DFT results

- CuPdF4 (C2/m), (11-1)-oriented surface: r2SCAN specific surface energy 0.59 J m⁻²
- TbAu2Si2 (I4/mmm), (112)-oriented surface: r2SCAN specific surface energy 1.07 J m⁻²
- strontium peroxide (SrO2) (Immm), (301)-oriented surface: r2SCAN specific surface energy 0.52 J m⁻²
- BaCu (P6_3/mmc), (0001)-oriented surface: r2SCAN+rVV10 specific surface energy 0.32 J m⁻²
- Ca3Al2Sn2SiO12 (I4_1/acd), (001)-oriented surface: r2SCAN (remark: may be polar) specific surface energy 1.96 J m⁻²
- P (P-1), (011) surface: r2SCAN+rVV10 specific surface energy 0.14 J m⁻²
- Ho2Pd6Be (Fm-3m), (100)-oriented surface: r2SCAN specific surface energy 1.71 J m⁻²
- HfZnGa (P-6m2), (10-11)-oriented surface: PBEsol specific surface energy 1.74 J m⁻²
- Al4C2SeS (I-4), (112)-oriented surface: r2SCAN (remark: may be polar) specific surface energy 2.01 J m⁻²
- CsPtHg3 (Pm-3m), (110)-oriented surface: r2SCAN specific surface energy 0.48 J m⁻²
- Nb2Cr2C3 (Cmcm), (130) surface: r2SCAN specific surface energy 1.97 J m⁻²
- NiGa5 (I4/mcm), (110)-oriented surface, spin polarisation off: r2SCAN specific surface energy 0.74 J m⁻²